## TaH<sub>4</sub>⁺ formation from gas-phase TaH<sub>5</sub> (e⁻ + TaH<sub>5</sub> → TaH<sub>4</sub>⁺ + H + 2e⁻)
CCSD(T)//ωB97X-D3(BJ) results
remark: not checked against measurements
thermochemical onset at 0 K: 10.53 eV